Calculated properties

Within AM05, tetragonal AlCo2La2Si in P4mm is found to have a ΔEf of -0.53 eV per atom.
tetragonal PtMn2Ge in P4/mmm (-3.6% uniaxial deformation along [100]) was studied in HSE06, where its net magnetic moment μ equals 2.14 μB/atom.
Within HSE06, orthorhombic In4P3Sb in Pmm2 is found to have a calculated VBM–CBM gap of 0.59 eV.
quaternary Heusler CoFeVSi was studied in RPA@PBEsol (remark: doubtful: it includes the strain energy of another functional's geometry), where its ΔEf equals -0.38 eV per atom.